Simulation summary

Task: estimate the r2SCAN+rVV10 result for CsLaHgCl6 [P-31c].
Answer: energy above the convex hull 107 meV atom⁻¹, cohesive energy E_c 3.52 eV/atom, mass per unit volume 3.49 g cm⁻³ and heat of formation with spin-orbit effects included -2.000 eV/atom

Task: estimate the hybrid DFT (HSE06) result for trigonal Cs3CaHg2F9 [P-3m1].
Answer: calculated VBM–CBM gap 4.04 eV

Q: What does r2SCAN+U give for monoclinic BaV(PO4)2 [C2/m]?
A: The Néel point is 2.0 K, the mean-field transition temperature T_MF is 11 K and the Curie–Weiss temperature is -8.0 K.

Q: What does DFT (r2SCAN) give for tetragonal Mn2CuAl3 [P4/mmm]?
A: The energy width ΔE of the hyperbolic window is 0.00 eV and the mean imaginary dielectric constant ε₂ due to interband transitions at wavelengths of 800 to 2500 nm is 44.

Task: estimate the DFT (r2SCAN) result for monoclinic ordered Au2In0.5Al0.5 [P2_1/m].
Answer: D(E_F) with spin-orbit interaction 0.31 per eV per atom

Q: What does DFT (r2SCAN) give for tetragonal ordered Hf1.5Zr0.5Pd [P4mm]?
A: The CIE 1976 lightness is 81, the color coordinate a* is 2, the b* value is 4 and the C* (CIELAB color) is 4.

Q: What does r2SCAN+rVV10 give for orthorhombic GdI3·9H2O [Pmmn]?
A: The gadolinium site moment is 6.91 μ_B.

Q: What does r2SCAN+rVV10 give for NbI2Br2Cl [P-1]?
A: The energy above the convex hull is 8 meV atom⁻¹, the cohesive energy E_c is 3.25 eV/atom, the mass per unit volume is 4.50 g cm⁻³ and the heat of formation with spin-orbit effects included is -0.917 eV/atom.

Q: What does r2SCAN shifted to the HSE06 gap give for monoclinic SrAlOsO5 [C2/c]?
A: The refractive index at 589 nm normal to the bc plane is 2.20, the refractive index n_b at 589 nm is 2.20 and the refractive index along the c axis at 589 nm is 3.16.

Task: estimate the DFT (r2SCAN) result for monoclinic Sr2MgReO6 [C2/m].
Answer: Bader partial charge averaged over Sr sites 1.64 e, Bader partial charge averaged over Mg sites 1.76 e, Bader partial charge averaged over Re sites 2.83 e and Bader partial charge averaged over O sites -1.31 e

Q: What does r2SCAN+SOC give for Na2LiRhH6 [P-3m1]?
A: The spin-splitting energy ΔE (VB) is 0.00 meV, the valence-band spin-splitting strength α_v is 0.00 eV Å, the conduction-band spin splitting is 0.00 meV and the coefficient α of the linear-in-k spin splitting in the conduction band is 0.00 eV Å.

Task: estimate the DFT (r2SCAN) result for tetragonal BaNiSn3 [I4mm].
Answer: formation energy -0.49 eV/atom

Task: estimate the r2SCAN+rVV10 shifted to the HSE06 gap result for Na2CaPbBr6 [R3].
Answer: long-wavelength refractive index 1.88, optical dielectric constant 3.52, real refractive index (589 nm) 1.93, birefringence in the long-wavelength limit 0.013, birefringence Δn at 589 nm 0.014 and Abbe number (ν_d) 22

Q: What does r2SCAN+rVV10 give for monoclinic Th4Sb2AsP [P2/m]?
A: The Th 6d partial density of states at the Fermi level per eV per Th atom is 0.48, the Th 5f partial density of states at the Fermi level per eV per Th atom is 0.24, the Sb 5s partial density of states at the Fermi level per eV per Sb atom is 0.002, the Sb 5p partial density of states at the Fermi level per eV per Sb atom is 0.083, the As 4s partial density of states at the Fermi level per eV per As atom is 0.003 and the As 4p partial density of states at the Fermi level per eV per As atom is 0.048.

Task: estimate the DFT (r2SCAN) result for triclinic PbPd2Pa2S6 [P-1].
Answer: electron DOS mass m_de 5.1 m0, effective conduction band density of states (300 K) 2.9e+20 per cm³, energy difference between the first and second conduction bands 0.08 eV, effective hole mass 1.1 m0, m_h* (DOS) 2.9 m0 and effective density of states in the valence band at 300 K 1.3e+20 per cm³

Q: What does r2SCAN+U give for ZnMn3Nb2O9 [P3c1]?
A: The effective density of states in the valence band at 300 K is 1.9e+20 per cm³, the spacing between the uppermost valence band and the next one of like spin is 0.00 eV and the absolute energy difference between the majority- and minority-spin VBMs is 0.32 eV.